| formula | symmetry | system | method | remark | result |
|---|---|---|---|---|---|
| Au3Hf2Pd(110) | P4mm | 7.4 Å film | HISS | - | N(E) within ~0.2 eV of EF 0.413 states/eV per atom |
| AsIn5N2Sb2 | Cm | - | r²SCAN+SOC | doubtful: it includes the strain energy of another functional's geometry | enthalpy of formation -0.02 eV atom⁻¹ |
| Hf2ZrC3 | I4/mmm | (100) surface, 9.8 Å film | rMS-RPBEl | - | computed electronic band gap 0.00 eV |
| ordered Hf0.75Ti0.25Ir3 | P4/mmm | neutral Ir vacancy (site 4 of 5), 32-atom cell, from the pure elements | r²SCAN+SOC | doubtful: it includes the strain energy of another functional's geometry | defect formation energy 2.78 eV |